DFT results

- ilmenite-type LiNbO3 (R-3): PBEsol+DMFT maximum PM-phase persistent d-shell moment 0.051 μ_B, largest instantaneous d-shell moment m_inst 1.366 μ_B
- GdNi7O12 (Im-3, #204), Zn-on-Ni substitution (6-fold site), 1 in 14: PBEsol+DMFT maximum PM-phase persistent d-shell moment 1.091 μ_B, largest instantaneous d-shell moment m_inst 1.414 μ_B
- Mo2V2S5Te3 (P3m1, #156): PBEsol+DMFT maximum PM-phase persistent d-shell moment 0.619 μ_B, largest instantaneous d-shell moment m_inst 1.908 μ_B
- Sc2TaNbGe2 (P-4m2, #115): PBEsol+DMFT maximum PM-phase persistent d-shell moment 0.109 μ_B, largest instantaneous d-shell moment m_inst 1.705 μ_B, quasi-particle mass in units of the bare band mass 1.018
- AgNi2AsO6 (R3), Pb substituting for Ag, 1 in 4: PBEsol+DMFT maximum PM-phase persistent d-shell moment 1.865 μ_B, largest instantaneous d-shell moment m_inst 1.905 μ_B
- SrCoGe2O6 (C2/c), (001) surface, 7.9 Å film: PBEsol+DMFT maximum PM-phase persistent d-shell moment 2.938 μ_B, largest instantaneous d-shell moment m_inst 2.951 μ_B
- Mn2FeGe (F-43m, #216): PBEsol+DMFT maximum PM-phase persistent d-shell moment 2.495 μ_B, largest instantaneous d-shell moment m_inst 2.886 μ_B
- fluorite-type CoSi2 (Fm-3m), Na substituting for Si, 1 in 16: PBEsol+DMFT maximum PM-phase persistent d-shell moment 0.071 μ_B, largest instantaneous d-shell moment m_inst 1.286 μ_B
- CrAu6In (P4/mmm, #123), Fe-on-Cr substitution, 1 in 4: PBEsol+DMFT (remark: not the ground state) maximum PM-phase persistent d-shell moment 4.517 μ_B, largest instantaneous d-shell moment m_inst 4.574 μ_B
- Nb4W5 (I4/mmm, #139): PBEsol+DMFT maximum PM-phase persistent d-shell moment 0.060 μ_B, largest instantaneous d-shell moment m_inst 1.713 μ_B, quasi-particle mass in units of the bare band mass 1.044
- TiAu2 (I4/mmm, #139), Si-on-Au substitution, 1 in 18: PBEsol+DMFT maximum PM-phase persistent d-shell moment 0.622 μ_B, largest instantaneous d-shell moment m_inst 1.710 μ_B
- MnCo5 (P4/mmm, #123): PBEsol+DMFT maximum PM-phase persistent d-shell moment 0.910 μ_B, largest instantaneous d-shell moment m_inst 2.256 μ_B, quasi-particle mass in units of the bare band mass 1.978
- α-nickel molybdate, Fe-on-Ni substitution (site 2 of 2), 1 in 4: PBEsol+DMFT maximum PM-phase persistent d-shell moment 3.769 μ_B, largest instantaneous d-shell moment m_inst 3.808 μ_B
- TaFeCoGa (F-43m, #216): PBEsol+DMFT maximum PM-phase persistent d-shell moment 0.556 μ_B, largest instantaneous d-shell moment m_inst 1.737 μ_B, quasi-particle mass in units of the bare band mass 1.827
- VRu2Si (P4/mmm, #123): PBEsol+DMFT maximum PM-phase persistent d-shell moment 0.526 μ_B, largest instantaneous d-shell moment m_inst 1.864 μ_B
- tetragonal germanium dioxide, Nb-on-Ge substitution, 1 in 8: PBEsol+DMFT maximum PM-phase persistent d-shell moment 0.909 μ_B, largest instantaneous d-shell moment m_inst 1.491 μ_B
- CoPtNi2 (I-4m2), (100) surface, 5.4 Å film: PBEsol+DMFT maximum PM-phase persistent d-shell moment 1.819 μ_B, largest instantaneous d-shell moment m_inst 1.965 μ_B
- CoSnF6 (R-3): PBEsol+DMFT maximum PM-phase persistent d-shell moment 2.924 μ_B, largest instantaneous d-shell moment m_inst 2.937 μ_B
- Co2PtNi2, (001)-oriented film, about 8 Å thick ({110} on the underlying tetragonal axes): PBEsol+DMFT maximum PM-phase persistent d-shell moment 1.852 μ_B, largest instantaneous d-shell moment m_inst 1.970 μ_B
- TiCo2Al2 (I4/mmm, #139), Nb-on-Ti substitution, 1 in 5: PBEsol+DMFT maximum PM-phase persistent d-shell moment 0.615 μ_B, largest instantaneous d-shell moment m_inst 1.726 μ_B
- Ta5CrC6 (P-1), neutral C vacancy (next to 1 Cr and 5 Ta), 36-atom cell: PBEsol+DMFT maximum PM-phase persistent d-shell moment 1.659 μ_B, largest instantaneous d-shell moment m_inst 2.413 μ_B
- ZnV2O4 (R3m, #160): PBEsol+DMFT maximum PM-phase persistent d-shell moment 1.934 μ_B, largest instantaneous d-shell moment m_inst 2.144 μ_B
- PdPtF8 (Imm2): PBEsol+DMFT maximum PM-phase persistent d-shell moment 0.045 μ_B, largest instantaneous d-shell moment m_inst 1.044 μ_B
- CaIrO3-type magnesium metagermanate, Ni-on-Mg substitution, 1 in 6: PBEsol+DMFT maximum PM-phase persistent d-shell moment 1.872 μ_B, largest instantaneous d-shell moment m_inst 1.907 μ_B